With r²SCAN+rVV10, we obtain for melt-quenched amorphous Si₀.₈₄Mg₀.₁₆O₀.₇₅₄N₀.₇₂₄ (remark: a learned potential made the glass) a mean Born charge (Mg) of 2.12 e, a mean Born charge (N) of -2.20 e, a mean Born charge (O) of -1.87 e and a mean Born charge (Si) of 3.16 e.

With r²SCAN+rVV10, we obtain for melt-quenched amorphous (SiO₂)₀.₅₄₄(Al₂O₃)₀.₁₈₃(MgO)₀.₂₇₂ (remark: a learned potential made the glass) a mean Born charge (Al) of 2.70 e, a mean Born charge (Mg) of 2.05 e, a mean Born charge (O) of -1.69 e and a mean Born charge (Si) of 3.08 e.

Calculations on melt-quenched amorphous Si₀.₉₁Sr₀.₀₉O₀.₄₇₂N₀.₉₅₉ with r²SCAN+rVV10 (remark: a learned potential made the glass) yield a mean Born charge (N) of -2.31 e, a mean Born charge (O) of -1.96 e, a mean Born charge (Si) of 3.21 e and a mean Born charge (Sr) of 2.55 e.

Calculations on melt-quenched amorphous (HfO₂)₀.₉₁(SiO₂)₀.₀₉ with r²SCAN+rVV10 (remark: a learned potential made the glass) yield a mean Born charge (Hf) of 4.98 e, a mean Born charge (O) of -2.43 e and a mean Born charge (Si) of 3.60 e.

Calculations on melt-quenched amorphous (Ta₂O₅)₀.₇₁(Y₂O₃)₀.₂₉ with r²SCAN+rVV10 (remark: a learned potential made the glass) yield a mean Born charge (O) of -2.40 e, a mean Born charge (Ta) of 5.76 e and a mean Born charge (Y) of 4.09 e.

With r²SCAN+rVV10, we obtain for melt-quenched amorphous Si₀.₆₆B₀.₃₄O₁.₄₉₅N₀.₂₂₃ (remark: a learned potential made the glass; the cells have voids) a mean Born charge (B) of 2.14 e, a mean Born charge (N) of -1.88 e, a mean Born charge (O) of -1.62 e and a mean Born charge (Si) of 3.20 e.

Calculations on melt-quenched amorphous Sn₅Sb₁₇Se₇₈ (at.%) with r²SCAN+rVV10 (remark: a learned potential made the glass) yield a mean Born charge (Sb) of 2.72 e, a mean Born charge (Se) of -0.78 e and a mean Born charge (Sn) of 3.09 e.

Calculations on amorphous Si92Ge8 oxide with r²SCAN+rVV10 (remark: a learned potential made the glass; the cells have voids) yield a mean Born charge (Ge) of 3.21 e, a mean Born charge (O) of -1.61 e and a mean Born charge (Si) of 3.21 e.

Calculations on amorphous Al53Hf36Si11 oxide with r²SCAN+rVV10 (remark: a learned potential made the glass) yield a mean Born charge (Al) of 2.89 e, a mean Born charge (Hf) of 4.65 e, a mean Born charge (O) of -2.06 e and a mean Born charge (Si) of 3.37 e.

Calculations on melt-quenched amorphous (SiO₂)₀.₉₄(GeO₂)₀.₀₆ with r²SCAN+rVV10 (remark: a learned potential made the glass; the cells have voids) yield a mean Born charge (Ge) of 3.11 e, a mean Born charge (O) of -1.59 e and a mean Born charge (Si) of 3.19 e.

Calculations on melt-quenched amorphous (ZrO₂)₀.₇₅(BaO)₀.₂₅ with r²SCAN+rVV10 (remark: a learned potential made the glass) yield a mean Born charge (Ba) of 2.83 e, a mean Born charge (O) of -2.52 e and a mean Born charge (Zr) of 4.94 e.

With r²SCAN+rVV10, we obtain for melt-quenched amorphous Si₄₈Se₅₂ (at.%) (remark: a learned potential made the glass) a mean Born charge (Se) of -1.25 e and a mean Born charge (Si) of 1.36 e.

With r²SCAN+rVV10, we obtain for melt-quenched amorphous Ge₁₁As₉P₁₂Se₆₈ (at.%) (remark: a learned potential made the glass) a mean Born charge (As) of 1.75 e, a mean Born charge (Ge) of 2.46 e, a mean Born charge (P) of 1.37 e and a mean Born charge (Se) of -0.87 e.

With r²SCAN+rVV10, we obtain for amorphous In66Mg29Ge5 oxide (remark: a learned potential made the glass) a mean Born charge (Ge) of 3.33 e, a mean Born charge (In) of 3.17 e, a mean Born charge (Mg) of 2.06 e and a mean Born charge (O) of -2.07 e.

With r²SCAN+rVV10, we obtain for melt-quenched amorphous (TiO₂)₀.₂₂(TeO₂)₀.₇₈ (remark: a learned potential made the glass) a mean Born charge (O) of -2.34 e, a mean Born charge (Te) of 4.54 e and a mean Born charge (Ti) of 5.27 e.

Calculations on melt-quenched amorphous (SiO₂)₀.₆₅₈(Al₂O₃)₀.₁₇₄(B₂O₃)₀.₁₆₈ with r²SCAN+rVV10 (remark: a learned potential made the glass) yield a mean Born charge (Al) of 2.67 e, a mean Born charge (B) of 2.19 e, a mean Born charge (O) of -1.61 e and a mean Born charge (Si) of 3.21 e.

With r²SCAN+rVV10, we obtain for melt-quenched amorphous (In₂O₃)₀.₄₉₂(Ga₂O₃)₀.₂₀₃(MgO)₀.₃₀₅ (remark: a learned potential made the glass) a mean Born charge (Ga) of 2.92 e, a mean Born charge (In) of 3.20 e, a mean Born charge (Mg) of 2.09 e and a mean Born charge (O) of -2.08 e.

Calculations on melt-quenched amorphous Ge₉Se₇₅S₁₆ (at.%) with r²SCAN+rVV10 (remark: a learned potential made the glass) yield a mean Born charge (Ge) of 2.43 e, a mean Born charge (S) of -0.65 e and a mean Born charge (Se) of -0.16 e.

Calculations on melt-quenched amorphous (Ta₂O₅)₀.₃₃₃(HfO₂)₀.₄₈₅(Y₂O₃)₀.₁₈₂ with r²SCAN+rVV10 (remark: a learned potential made the glass) yield a mean Born charge (Hf) of 5.15 e, a mean Born charge (O) of -2.47 e, a mean Born charge (Ta) of 5.82 e and a mean Born charge (Y) of 4.06 e.

Calculations on amorphous La46Si35Ti19 oxide with r²SCAN+rVV10 (remark: a learned potential made the glass) yield a mean Born charge (La) of 4.16 e, a mean Born charge (O) of -2.17 e, a mean Born charge (Si) of 3.28 e and a mean Born charge (Ti) of 4.16 e.

Calculations on melt-quenched amorphous (HfO₂)₀.₉₂(SiO₂)₀.₀₈ with r²SCAN+rVV10 (remark: a learned potential made the glass) yield a mean Born charge (Hf) of 4.96 e, a mean Born charge (O) of -2.42 e and a mean Born charge (Si) of 3.62 e.

With r²SCAN+rVV10, we obtain for melt-quenched amorphous (SiO₂)₀.₉₃₆(B₂O₃)₀.₀₆₄ (remark: a learned potential made the glass; the cells have voids) a mean Born charge (B) of 2.18 e, a mean Born charge (O) of -1.57 e and a mean Born charge (Si) of 3.17 e.

Calculations on melt-quenched amorphous (SiO₂)₀.₆₇₄(SrO)₀.₂₂₁(Al₂O₃)₀.₁₀₅ with r²SCAN+rVV10 (remark: a learned potential made the glass) yield a mean Born charge (Al) of 2.60 e, a mean Born charge (O) of -1.69 e, a mean Born charge (Si) of 3.10 e and a mean Born charge (Sr) of 2.42 e.

With r²SCAN+rVV10, we obtain for amorphous Mg50Zr50 oxide (remark: a learned potential made the glass) a mean Born charge (Mg) of 2.10 e, a mean Born charge (O) of -2.32 e and a mean Born charge (Zr) of 4.85 e.

With r²SCAN+rVV10, we obtain for melt-quenched amorphous (Ta₂O₅)₀.₄₈₁(HfO₂)₀.₅₁₉ (remark: a learned potential made the glass) a mean Born charge (Hf) of 5.18 e, a mean Born charge (O) of -2.44 e and a mean Born charge (Ta) of 5.94 e.

Calculations on melt-quenched amorphous (ZrO₂)₀.₆₈₂(Ta₂O₅)₀.₁₇₆(SiO₂)₀.₁₄₁ with r²SCAN+rVV10 (remark: a learned potential made the glass) yield a mean Born charge (O) of -2.44 e, a mean Born charge (Si) of 3.71 e, a mean Born charge (Ta) of 5.87 e and a mean Born charge (Zr) of 5.24 e.

With r²SCAN+rVV10, we obtain for melt-quenched amorphous (Bi₂O₃)₀.₂₄(Al₂O₃)₀.₁₃(TeO₂)₀.₆₃ (remark: a learned potential made the glass) a mean Born charge (Al) of 2.98 e, a mean Born charge (Bi) of 4.20 e, a mean Born charge (O) of -2.19 e and a mean Born charge (Te) of 3.83 e.

With r²SCAN+rVV10, we obtain for melt-quenched amorphous Si₄₅N₅₅ (at.%, 2.443 g/cc) (remark: a learned potential made the glass) a mean Born charge (N) of -2.43 e and a mean Born charge (Si) of 2.98 e.

With r²SCAN+rVV10, we obtain for melt-quenched amorphous (La₂O₃)₀.₂₉₉(HfO₂)₀.₄₆₈(SiO₂)₀.₂₃₄ (remark: a learned potential made the glass) a mean Born charge (Hf) of 4.66 e, a mean Born charge (La) of 4.12 e, a mean Born charge (O) of -2.36 e and a mean Born charge (Si) of 3.31 e.

Calculations on melt-quenched amorphous (La₂O₃)₀.₂₈₂(HfO₂)₀.₃₅₉(SrO)₀.₃₅₉ with r²SCAN+rVV10 (remark: a learned potential made the glass) yield a mean Born charge (Hf) of 4.53 e, a mean Born charge (La) of 4.03 e, a mean Born charge (O) of -2.50 e and a mean Born charge (Sr) of 2.51 e.

With r²SCAN+rVV10, we obtain for melt-quenched amorphous As₄₀Te₆₀ (at.%) (remark: a learned potential made the glass) a mean Born charge (As) of 0.73 e and a mean Born charge (Te) of -0.48 e.

Calculations on amorphous Si30Ge29Se22S19 with r²SCAN+rVV10 (remark: a learned potential made the glass) yield a mean Born charge (Ge) of 0.89 e, a mean Born charge (S) of -1.78 e, a mean Born charge (Se) of -1.53 e and a mean Born charge (Si) of 1.44 e.